First-principles data

| Formula | Symmetry | System | Method | Remark | Total magnetic moment per atom [μB/atom] | observed |
|---|---|---|---|---|---|---|
| CoNi2Ag | R-3m | - | GGA-PBEsol | - | 0.74 | - |
| Heusler NbCo2Al | Fm-3m | applied [001]–[110] shear of +1.5% | DFT-LDA | - | 0.44 | unstrained NbCo2Al (Fm-3m): saturation moment per atom 0.338 μB (at 4.2 or 5 K) |
| TaWV2S8 | Pmm2 | +2.4% biaxial strain in (010), no Poisson relaxation | TM | - | 0.18 | - |
| LaEu3Fe4C4 | I4mm | - | HSE | doubtful: the cell isn't fully relaxed | 2.14 | - |
| MnPd2In | Fm-3m | +0.75% biaxial strain parallel to (001) | WC | - | 1.06 | - |
| MnSn4 | Im-3m | - | GGA-PBEsol | - | 0.66 | - |
| ScMnNi2 | P4/mmm | - | GGA-PBEsol | doubtful: it relaxed to a cell whose proportions differ from the given one's by over 8% | 0.94 | - |
| CoNi3 | R-3m | +2.4% biaxial strain in the (0001) plane, other dimensions held | HSE | - | 1.18 | unstrained CoNi3 (Fm-3m): saturation moment per atom 0.9 μB (extrapolated to 0 K and infinite field, magnetic induction) |
| B2 CoFe | Pm-3m | - | HSE | - | 2.50 | saturation moment per atom 2.5 μB (0 K) |
| Y2Co2In | Immm | using the Y2Ir2In cell parameters | GGA-PBEsol | - | 0.14 | - |
| Sr2LaFeRu2O9 | P-3m1 | - | HSE | - | 0.60 | - |
| Ba2V2Se2OF2 | I4/mmm | [100] axis strained uniaxially by +0.75% | r2SCAN+D3(BJ) | not the ground state | 0.67 | - |
| Co4GaAl2Sn | Pmmm | - | AM05 | - | 0.19 | - |
| CdI2-type VI2 | P-3m1 | +3% uniaxial strain along [1-100], other dimensions held | GAM | - | 1.00 | - |
| MnPtBr6 | R-3 | - | r2SCAN+rVV10 | - | 0.00 | - |
| 1T-VSe2 | P-3m1 | - | DFT-LDA | - | 0.14 | - |
| LiMn3S4F2 | P-3m1 | [11-20] axis strained uniaxially by +2% | LDA+U | - | 1.20 | - |
| Hf4WCr | P4/mmm | - | BLYP | - | 0.24 | - |
| VCu3 | Pm-3m | - | TM | - | 0.76 | - |
| TaRe2S5Se | P3m1 | - | BEEF-vdW | - | 0.08 | - |
| Ba3VSe5 | I4/mcm | - | HSE | - | 0.11 | - |
| Ba2Eu2InGa3Al4 | I4mm | - | GGA-PBEsol | - | 1.17 | - |
| La2InFeO6 | R-3 | - | WC+U | not the ground state | 0.50 | - |
| FrRhF6 | R-3 | - | GGA-PBEsol | - | 0.25 | - |